First-principles data

- Y₂Ge₅ (Pmmn, No. 59), (110) facet: DFT (r2SCAN) surface energy σ 0.88 J/m²